{"formula": "cubic Ag₃Se₄V", "sg": "P-43m, no. 215", "xc": "r²SCAN", "bulk modulus [GPa]": 22}